{"compound": "Br atom adsorbed on the Mo(110) surface", "method": "optB88-vdW//rev-vdW-DF2", "remark": "the same calculation in rev-vdW-DF2 missed its lab check on binding energies", "harmonic free energy of adsorption at 10 Pa (200 °C) [eV]": -3.00, "harmonic free energy of adsorption at 10 Pa (300 °C) [eV]": -2.79, "harmonic free energy of adsorption at 10 Pa (400 °C) [eV]": -2.59}